Simulation summary

Q: What does r2SCAN meta-GGA give for Rb$_3$InV$_2$O$_8$ [#164]?
A: The electron band mass is 6.90 mₑ.

Q: What does r2SCAN meta-GGA give for SrFe$_2$PN [#63]?
A: The elastic stiffness constant C$_{11}$ is 187 GPa, the elastic stiffness constant C$_{12}$ is 59.0 GPa, the elastic stiffness constant C$_{13}$ is 77.4 GPa, the elastic stiffness constant C$_{22}$ is 267 GPa, the elastic stiffness constant C$_{23}$ is 31.8 GPa and the elastic stiffness constant C$_{33}$ is 187 GPa.

Task: estimate the r2SCAN+U shifted to the HSE06 gap result for CoMnSc$_2$O$_6$ [#14].
Answer: direct absorption onset at α = 1 μm⁻¹ 3.05 eV, computed blueshift of the absorption onset from the bandgap 0.26 eV, direct absorption onset at α = 10 μm⁻¹ 3.10 eV, direct optical absorption coefficient α at λ = 589 nm 0.00 per μm and limiting efficiency of a 0.5-micrometre-thick solar cell based on the direct absorption spectrum 3.7 %

Q: What does r2SCAN meta-GGA give for Ti6IrSn [Amm2]?
A: The N_3d(E$_F$) of Ti in states/(eV·Ti atom) is 0.90, the N_5d(E$_F$) of Ir in states/(eV·Ir atom) is 0.33, the N_5s(E$_F$) of Sn in states/(eV·Sn atom) is 0.024 and the N_5p(E$_F$) of Sn in states/(eV·Sn atom) is 0.15.

Q: What does r2SCAN meta-GGA give for Co$_2$NiAl$_3$ [#123]?
A: The Co 3d orbital occupancy per atom is 8.1, the band center ε_3d − E$_F$ of occupied Co states is -2.07 eV, the Ni 3d orbital occupancy per atom is 9.0, the band center ε_3d − E$_F$ of occupied Ni states is -2.53 eV, the Al 3p orbital occupancy per atom is 2.4 and the band center ε_3p − E$_F$ of occupied Al states is -4.49 eV.

Q: What does r2SCAN meta-GGA give for Ba4AgGe3 [Pmm2]?
A: The mean Bader effective charge Q$_B$ of Ba is 1.15 e, the mean Bader effective charge Q$_B$ of Ag is -0.95 e and the mean Bader effective charge Q$_B$ of Ge is -1.22 e.

Q: What does r2SCAN meta-GGA give for PtZnGe [F-43m]?
A: The unscreened Drude plasma frequency ħω_p is 7.90 eV, the lowest-energy plasmon is 15.42 eV, the −ε$_1$/ε$_2$ at 633 nm is 2.4, the solar absorptance at zero transmittance is 25 %, the fraction of daylight transmitted by a 10-nm-thick film is 54 % and the mean imaginary dielectric constant ε₂ due to interband transitions at wavelengths of 800 to 2500 nm is 25.

Task: estimate the r2SCAN meta-GGA result for LaCuZnP$_2$ [#156].
Answer: Zn 3d-band center vs. VBM (occupied states) -7.74 eV, P 3p orbital occupancy per atom 4.2 and P 3p-band center vs. VBM (occupied states) -3.24 eV